Computed values

- half-Heusler BiNiZr: DFT (LDA) volume 19.4 Å³/atom
- orthorhombic Al$_3$NiCo$_4$ (space group #65): DFT-PBEsol (remark: doubtful: the cell and its end members may not have kept one structure) energy of mixing from Co5Al3 and Ni5Al3 in the Cmmm structure 8.436 meV/atom
- TiRu4Ge3 (space group I4/mmm), Mn substituting for Ti, 1 in 4: DFT-PBEsol (remark: doubtful) substitution energy 1.90 eV
- rutile VO2 (space group P42/mnm), (101) surface, 4.8 Å film: HSEsol largest spin moment on one atom 0.875 μB
- tetragonal InAu$_2$Hf$_2$ (101) (space group #136), 10.2 Å film: r2SCAN+rVV10+SOC density of states within about 0.2 eV of the Fermi level 0.544 states/eV per atom
- cubic ScBa$_3$O (space group #221): DFT (r2SCAN) lattice constant a 5.594 Å, density 4.486 g/cm³, mean distance to the nearest neighbour 3.029 Å, mean distance from Sc to its 12 nearest neighbours 3.956 Å
- LaZrNi8B2 (space group P6/mmm), neutral Zr-on-Ni antisite (6-fold site), 36-atom cell: hybrid DFT (HSE06) density of states within about 0.4 eV of the Fermi level 0.402 states/eV per atom
- monoclinic ZnHgSSe (space group #8), Te$_{S}$ (next to 1 Hg and 3 Zn), 1 in 9: TM (remark: doubtful: it includes the strain energy of another functional's geometry) substitution energy 0.37 eV